| formula | symmetry | case | functional | remark | result |
|---|---|---|---|---|---|
| Zr₂MgO₅ | Cmcm | - | SevenNet-l3i5 (machine-learned potential) | - | lowest optical phonon at the zone centre (negative if imaginary) 78.52 cm⁻¹ |
| GeBi₃SbTe₇ | P3m1 | at 1 GPa | rev-vdW-DF2 | - | lattice constant a 4.335 Å; lattice constant c 23.63 Å; density 7.403 g/cm³; mean distance to the nearest neighbour 3.050 Å; shortest distance from Sb to its first shell of neighbours 3.015 Å; longest distance from Sb to its first shell of neighbours 3.185 Å |
| zinc-blende copper monobromide | - | +1% uniaxial strain along [111] | optB86b-vdW | - | energy relative to the unstrained cell 0.281 meV/atom; uniaxial stress, positive in tension 0.402 GPa |
| ordered Mg₀.₅Zn₀.₅O | P3m1 | +1.5% shear strain between [1-100] and [11-20] | MACE-MPA-0 (machine-learned potential) | without LO-TO splitting | highest zone-center phonon 507 cm-1 |
| Ni₃Ba₂F₁₀ | C2/m | - | DFT-r2SCAN | - | magnetic moment 0.00 μB/atom |
| TiCr3Al2C2 | P3m1 | +3% uniaxial strain along [11-20] | LAK | - | density of states within about 0.2 eV of the Fermi level 0.506 states/eV per atom |
| Ga5AlAs5Sb | P3m1 | - | HSE03 | - | calculated band gap 0.31 eV |
| CuPt-ordered Ga₀.₅Al₀.₅As | R3m | +2.4% uniaxial strain along [0001] | DFT-PBE | - | volume 24.0 Å³/atom |
| GaB₂AsSb₂ | P3m1 | - | DFT (LDA) | - | calculated band gap 0.00 eV |
| SnCSi₆ | R3m | +1.5% biaxial strain in the (0001) plane | GFN1-xTB (tight binding) | - | volume 20.1 Å³/atom |
| β-HGaO₂ | Pmn2₁ | +1% biaxial strain in the (001) plane | DFT-r2SCAN | - | energy relative to the unstrained cell 1.629 meV/atom; mean in-plane stress, positive in tension 3.226 GPa |
| Nb₃HfSi₄ | Pm | +2.4% uniaxial strain along [100] | DFT-PBE | - | volume 16.1 Å³/atom |
| pyrochlore gadolinium stannate | - | -4.5% biaxial strain in the (001) plane | DFT-PBE | - | density 7.895 g/cm³; mean distance to the nearest neighbour 2.102 Å; shortest distance from Sn to its first shell of neighbours 2.033 Å; longest distance from Sn to its first shell of neighbours 2.061 Å; strain normal to the (001) plane 3.350 % |
| cubic SrHfO3 | Pm-3m | - | DFT-PBE | - | volume 14.2 Å³/atom |
| ordered TiGa₀.₅Al₀.₅ | P4/mmm | +1.5% biaxial strain in the (001) plane | MACE-MPA-0 (machine-learned potential) | without LO-TO splitting | highest zone-center phonon 287 cm-1 |
| Co₂Hf | Fd3̄m | on the lattice of TiCo2 | DFT-PBEsol | - | lowest optical phonon at the zone centre (negative if imaginary) 120.5 cm⁻¹ |